{"compound": "MgLa2IrRh2Ga4", "space_group": "I2_12_12_1", "method": "DFT (r2SCAN)", "mean bond length at the Rh site for 5-fold coordination [Å]": 2.619}